DFT results

| compound | space group | case | functional | remark | result |
|---|---|---|---|---|---|
| LaAl3Si | I4mm, tetragonal | substitutional In impurity at the Al site (5-fold site), 1 out of 15 | DFT (PBEsol) | - | average DOS within approximately ±0.4 eV of the Fermi level 0.464 states/eV per atom |
| CeGaO3 | Pnma | (001) surface, 5.4 Å film | DFT (PBEsol) | - | average DOS within approximately ±0.2 eV of the Fermi level 1.472 states/eV per atom; spin polarisation of the electronic states near the Fermi level 94.78 %; highest spin moment of any atom 0.857 μB |
| RbKSc2As2O | I4mm | (100) surface, 4.3 Å film | HSE06 hybrid DFT | - | ionization potential 2.54 eV |
| Nb4Au | C2/m | (001) surface, 10.8 Å film | DFT-LDA | doubtful: it includes the strain energy of another functional's geometry | specific surface energy 2.65 J/m2 |